NiAs-type AlP, N substitutional on P, site fraction 1/24 by MACE-MPA-0 (machine-learned potential) => substitution energy E<sub>sub</sub> -0.4 eV
Pd2 Ti1 (I4/mmm, #139), Li substitutional on Pd, site fraction 1/18 by hybrid DFT (HSE06) => substitution energy E<sub>sub</sub> 0.6 eV
Y3AsTe2 (P-3m1), La substituting for Y (next to 3 As and 3 Te), 1 in 12 by DFT (LDA) (remark: doubtful: it includes the strain energy of another functional's geometry) => substitution energy E<sub>sub</sub> -0.1 eV
δ-Cr, Cu substitutional (12-fold site), site fraction 1/32 by BEEF-vdW (remark: doubtful: it includes the strain energy of another functional's geometry) => substitution energy E<sub>sub</sub> 0.8 eV